Simulation summary

EV93 run on Cu5Sb(010) slab (space group C2/m, No. 12), 3.7 Å slab finished: work function = 3.7 eV
HSE06 run on HfAuAg, slab model of the (110) surface, thickness ≈ 8 Å finished: work function = 4.4 eV
r2SCAN+rVV10 run on TiVCoAl(110) slab (space group F-43m, No. 216), 4.2 Å slab finished: work function = 4.1 eV
r²SCAN run on MoPd5(010) slab (space group Cmmm, No. 65), 5.8 Å slab finished: work function = 4.4 eV
r²SCAN run on Ta4SnC2P, slab model of the (11-20) surface, ~8 Å thick, indexed on the ordered crystal's axes finished: work function = 4.2 eV
HSE06 run on Y2Ge5(100) slab (space group Pmmn, No. 59), 7.8 Å slab (remark: doubtful) finished: work function = 3.6 eV
r²SCAN run on ordered Hf0.5Ti1.5BiP(11-20) slab (space group P3m1, No. 156), 5.5 Å slab finished: work function = 4.3 eV
WC run on Pd8ZnIn2(110) slab (space group C2/m, No. 12), 11.7 Å slab finished: work function = 4.4 eV
r²SCAN run on LaScPd2 (space group P4/mmm), (110) surface, 9.5 Å film finished: work function = 2.9 eV
HSE06 run on Ca3Mg3In2Ga(10-10) slab (space group P-62m, No. 189), 6.9 Å slab finished: work function = 2.9 eV
PBEsol run on CeOBiS2(100) slab (space group P4/nmm, No. 129), 6.0 Å slab finished: work function = 4.0 eV
MS-PBEl run on LiMoOsAl(110) slab (space group F-43m, No. 216), 10.6 Å slab finished: work function = 4.0 eV
r²SCAN run on Ni2Zr2Ge3(010) slab (space group Cmcm, No. 63), 8.5 Å slab finished: work function = 4.3 eV
PBEsol run on CuMnBiSe3(100) slab (space group P2_1/m, No. 11), 15.1 Å slab (remark: not the ground state) finished: work function = 4.6 eV
r2SCAN+SOC run on Fr3Bi (space group Fm-3m), (110) surface, 13.3 Å film finished: work function = 2.0 eV
r2SCAN+SOC run on ZrNi2Al5 (space group I4/mmm), (100) surface, 8.0 Å film finished: work function = 4.4 eV
vdW-DF3-opt2 run on Y3AuZn2(11-20) slab (space group P-3m1, No. 164), 12.5 Å slab finished: work function = 3.8 eV
r²SCAN run on In8Te2Se3S3, As substituting for Se (site 3 of 3) in a sheet, 1 in 6 (remark: doubtful) finished: work function = 5.7 eV
HSE06 run on Y3Cu2Zn4(001) slab (space group C2/m, No. 12), 7.6 Å slab finished: work function = 3.6 eV
SG4 run on Ti6SnSb2, slab model of the (10-10) surface, ~12 Å thick, indexed on the ordered crystal's axes finished: work function = 3.8 eV
AM05 run on Ti6Bi2P(10-10) slab (space group P-62m, No. 189), 6.3 Å slab finished: work function = 3.5 eV
HSE06 run on alpha-Ti (space group P63/mmc), (10-11) surface, 19.8 Å film finished: work function = 3.7 eV [measured: Ti (P63/mmc): work function = 4.33 eV (clean surface in vacuum)]
PBEsol run on ScHf3Pt2, slab model of the (110) surface, ~8 Å thick, indexed on the ordered crystal's axes finished: work function = 3.4 eV
HSE06 run on Co2AgAl(11-20) slab (space group P-6m2, No. 187), 8.0 Å slab (remark: doubtful: the run may have ended in a false, metastable or unconverged electronic or spin state) finished: work function = 4.2 eV
HSE12s run on RhPt(110) slab (space group I4_1/amd, No. 141), 6.8 Å slab finished: work function = 4.8 eV
PBEsol run on WTiO4(001) slab (space group P2_1, No. 4), 5.1 Å slab finished: work function = 5.9 eV
r²SCAN run on Pd5Sn(10-10) slab (space group R32, No. 155), 4.2 Å slab finished: work function = 4.6 eV
PBEsol run on PdAuCuSn2 (space group P3m1), (11-20) surface, 8.8 Å film finished: work function = 4.5 eV
WC run on SrCa2Pd2 (space group P4/mbm), (100) surface, 3.9 Å film finished: work function = 1.5 eV
PBEsol run on MoRh2Al(110) slab (space group P4/mmm, No. 123), 7.9 Å slab finished: work function = 4.7 eV
TASK run on ordered Zr0.5Ti0.5SeTe (space group P2/m, No. 10), isolated sheet, 2 ML finished: work function = 5.0 eV
HSE06 run on ZrMoSi (space group Pnma), (001) surface, 4.1 Å film finished: work function = 4.2 eV